DFT results

[r2SCAN meta-GGA] o-HfO₂ (space group Pca2₁), carbon–hydrogen complex (C(O)–Hᵢ), defect charge +1, O site with CN = 3, C1 point symmetry: bond length H-C (at the defect) = 1.091 Å, net spin moment = 0 μB
[r2SCAN meta-GGA] zincblende SiGe, carbon–hydrogen complex (C(Si)–Hᵢ), chemically ordered alloy, defect charge 0, point group C_3v: bond length H-C (at the defect, 64-site cell, one k-point) = 1.110 Å, net spin moment = 1 μB